{"compound": "4H-SiC", "system": "pair made of fluorine substituting for carbon and antisite silicon on the carbon sublattice, 4H polytype, charge 0, spin 1/2, on the quasi-cubic site of C and the quasi-cubic site of C, about C1 symmetry, nucleus: C with 4 Si at 1.86 to 1.91 Å, 1.86 Å from the atom with the most spin", "method": "HSE06 hybrid DFT", "¹³C hyperfine tensor eigenvalue with the smallest absolute value [MHz]": 36.9, "¹³C hyperfine tensor eigenvalue with the second-largest absolute value [MHz]": 38.5, "¹³C hyperfine tensor eigenvalue with the largest absolute value [MHz]": 51.0, "core-polarization contribution to the ¹³C isotropic hyperfine coupling constant [MHz]": -3.03}
{"compound": "bixbyite In2O3", "space_group": "Ia-3", "system": "Rh on In's site, charge +2, spin 1, on the In site with 6 O at a mean 2.18 Å, about Ci symmetry, nucleus: Rh with 6 O at 1.87 to 2.03 Å, part of the defect and with the most spin", "method": "PBEsol on HSE06 geometries", "remark": "transition-metal guests' couplings missed their lab check; the orbital term is left out, and may be large", "¹⁰³Rh isotropic hyperfine parameter a [MHz]": 19.8, "anisotropic ¹⁰³Rh hyperfine constant b (A∥ = a + 2b) [MHz]": -8.70}
{"compound": "α-cristobalite SiO2(101) surface with 4.9 single silanol groups per nm²", "system": "S atom (in C8H21HfN2S; bonded to H and Hf; accepting an H bond from O) of the adsorbed product of the step O-Hf(NEt2)3* + H2S → O-Hf(NEt2)2(SH)* + HNEt2 (earlier: Hf(NEt2)4 binds at O-H and loses NEt2 as HNEt2), coverage 0.61 per nm²", "method": "HSE06 ΔSCF on r2SCAN+rVV10 geometries", "remark": "its lab check passed, but had no case like this; the product may have lower forms", "S 2p3/2 BE (vs. E_vac of the adsorbate-free surface, one-point calibration to experiment) [eV]": 167.49}
{"compound": "cyclo[C(CH(CH2)(CH3))CHCHC(CH3)CHCH]* + O* → cyclo[C(C(CH2)(CH3))CHCHC(CH3)CHCH]* + OH* on Ru(10-15)", "method": "optB88-vdW//rev-vdW-DF2", "remark": "not checked against measurements", "reaction energy with each species adsorbed separately [eV]": -0.24}
{"compound": "IrAl", "space_group": "Pm-3m, No. 221", "system": "Si randomly substituted for Al, 2.8 per 100 lattice sites, or 6% of the Al sites", "method": "DFT (PBEsol)", "mass density [g/cc]": 13.6, "relative volume difference from the pristine crystal with the same number of sites (uncertain by 0.5 percentage points or more) [%]": -0.1}
{"compound": "clean hexagonal La2O3(0001)", "system": "band of the antisymmetric C-H stretch of CH3 bonded to Si (the higher in wavenumber of 2 such; one mode per cell) at the reacting site after the step SiMe3(NMe2) → SiMe3* + NMe2*, 1.2 nm² cell", "method": "r2SCAN+rVV10", "remark": "such values missed their lab check in r2SCAN+rVV10; the product may have lower forms", "harmonic frequency [1/cm]": 3123, "band position with Morse anharmonic correction [1/cm]": 2999, "harmonic band position after H → D exchange [1/cm]": 2306}
{"compound": "F⁻-induced Ge–Si bond scission in the SiGe model cluster Ge(OH)F2-SiH3 in water", "system": "3 further explicit waters, etchant at 1 mol/L, associative path", "method": "r2SCAN-D4/SMD//B3LYP-D4", "remark": "this method missed its lab check; no saddle was found, so a constrained structure stands in for it", "ΔG‡(TS1) vs. separated reactants (Ge–F formation, 25 °C) [kJ/mol]": 17.0}
{"compound": "MgZn3Se4", "space_group": "P-43m", "system": "Sb on Se's site, an ordered alloy", "method": "DD-RSH-CAM", "remark": "this method missed its lab check", "acceptor ionization energy (-/0) [eV]": 1.67, "acceptor level (-/0) below E_c [eV]": 1.70}
{"compound": "free-standing 2H-MoS2 ML with Ni at one Mo site and an H atom adsorbed beside it", "method": "dielectric-dependent range-separated hybrid r2SCAN", "thermodynamically stable charge state with the Fermi level at mid-gap [e]": 0.00, "highest thermodynamically stable charge state [e]": 1, "lowest thermodynamically stable charge state [e]": -1}
{"compound": "amorphous ternary oxide containing indium and gallium in a mole ratio of 1 to 5", "system": "O atom (bonded to 3 Ga; 3.49 Å from the defect) at an O vacancy with one H 4.1 Å away (charge +1; as H on metal; the missing O was bonded to 3 Ga; the metals nearest to the vacant site are Ga at 2.2 Å, Ga at 2.6 Å, Ga at 2.9 Å, Ga at 3.1 Å and Ga at 3.1 Å)", "method": "HSE06 on r2SCAN geometries", "remark": "such values missed their lab check; a learned potential made the glass", "nuclear quadrupole coupling constant C_Q of ¹⁷O [MHz]": 6.59}
{"compound": "the aqueous oxidation of the Si-Si bond of Si(OH)3-Si(SiH3)2GeH3 (a cluster model of SiGe) by peracetic acid", "system": "3 further explicit waters, etchant at 1 mol/L, multistep oxidation", "method": "PBE0-D3(BJ)/SMD//B3LYP-D4", "remark": "this method missed its lab check", "free energy of the pre-reaction complex with respect to the isolated reactants at 25 °C [kJ/mol]": 5.6, "G(TS1) − G(separated reactants) for Si–O bond formation with H transfer at 25 °C [kJ/mol]": 68.7, "Gibbs energy change from the separated reactants to the first intermediate (adduct) at 25 °C [kJ/mol]": 56.7, "free energy of intermediate 2 (an adduct) with respect to the isolated reactants at 25 °C [kJ/mol]": 42.7, "free-energy level of the third transition state relative to the separated reactants, Si-O bond making with Si-Si and O-O scission and H transfer, 25 °C [kJ/mol]": 55.0, "Gibbs free energy of the product complex relative to the separated reactants at 25 °C [kJ/mol]": -484.8}
{"compound": "the reaction Si2H6* → SiH3SiH2* + H* on Si-terminated CoSi2(111) precovered with 1.8 PF3 per nm²", "system": "1.12 nm² cell", "method": "r2SCAN+rVV10//rev-vdW-DF2", "remark": "not checked against measurements; an adsorbed state may be short-lived", "reaction energy with each species adsorbed separately [eV]": -1.27}
{"compound": "SiHCl3* → SiHCl2* + Cl* step on a NiSi(111) slab with Ni/Si termination and 1.3 iPr-amd per nm² already adsorbed", "system": "1.54 nm² cell, iPr-amd: N,N'-diisopropylacetamidinate", "method": "RPBE//rev-vdW-DF2", "remark": "a lower path, on which other bonds change too, may exist", "reverse barrier height, E_b,rev, from products at infinite separation on the surface [eV]": 2.49, "transition-state energy relative to the gas-phase reactant [eV]": 2.22}
{"compound": "beta-Si3N4", "system": "pair made of antisite silicon on the nitrogen sublattice and antisite silicon on the nitrogen sublattice, charge -1, spin 1/2, on the N site with 3 Si at a mean 1.73 Å and the N site with 3 Si at a mean 1.73 Å, about C1 symmetry, nucleus: Si with 4 N at 1.72 to 1.80 Å, 2.7 Å from the atom with the most spin", "method": "DD-PBE0 on HSE06 geometries", "remark": "this charge is never the stable one", "∫(ρ↑ − ρ↓) dV over the atom's Voronoi cell [electrons]": 0.151}
{"compound": "a-Si2N2O (1.7 NH2 nm⁻², 3.4 OH nm⁻², 3.4 NH nm⁻²)", "system": "etch step (*N)(*O)2Si(NH2) + H2O(g) → (*O)2Si(NH2)(OH) + *NH (H2O breaking the Si-N back bond), at the Si that starts bonded to O at 1.63, O at 1.64, N at 1.71 and N at 1.72 Å, whose 1.72 Å bond breaks, 1.18 nm² cell", "method": "HSE06-D3(BJ)//r2SCAN+rVV10", "remark": "one patch of a glass that a learned potential made; one site of one small amorphous model; the surface is metastable, as it has a lower form", "theoretical band gap of the thin slab before the reaction step, including surface states [eV]": 5.19, "HOMO level of the slab before the etch step (E_vac = 0) [eV]": -6.25, "E_LUMO (slab, before reaction, vs. vacuum) [eV]": -1.06}
{"compound": "W(NtBu)2(NMe2)2 adsorbed on bare Si0.5Ge0.5(100), with buckled dimers (p(2×2))", "system": "coverage 0.41 per nm², intact", "method": "RPBE-D3//r2SCAN+rVV10", "remark": "the same calculation in r2SCAN+rVV10 missed its lab check; partly dissociated, with a bond stretched by over 18%; one random arrangement of the alloy", "E_ad (negative values indicate attraction to the surface) [eV]": -2.40}